Computed values

Within optB88-vdW, GeSiC2 (R3m) (+1% biaxial strain in the (11-20) plane) is found to have a computed lowest direct band-gap energy E_dir of 2.856 eV.